Simulation summary

LaScAl2O6 (space group Fm-3m)
functional: PBEsol
heat of formation: -3.20 eV atom⁻¹

ordered GeS1.75Se0.25 (space group R3m)
functional: BLYP
heat of formation: -0.15 eV atom⁻¹

ordered In0.25Ga0.25Al0.5N (space group Aem2)
functional: PET-OMAD-S (machine-learned potential)
heat of formation: -0.86 eV atom⁻¹

Au3Cd (space group Pm-3m)
functional: PET-OMat-S (machine-learned potential)
heat of formation: -0.14 eV atom⁻¹

KBe2BO3F2 (space group R32), started as C2
functional: PBEsol
heat of formation: -2.89 eV atom⁻¹

K2CdF2I2 (space group P4/mmm)
functional: PBEsol+D3
remark: doubtful: it includes the strain energy of another functional's geometry
heat of formation: -1.95 eV atom⁻¹

β-quartz germanium oxide
functional: rVV10
remark: doubtful: it includes the strain energy of another functional's geometry
heat of formation: -1.52 eV atom⁻¹
experiment: GeO2 (phase not stated): formation enthalpy = -536.8 kJ/mol (298 K)

ordered Mg0.2Cd0.8O (space group R3m)
functional: r2SCAN
remark: doubtful: it includes the strain energy of another functional's geometry
heat of formation: -1.48 eV atom⁻¹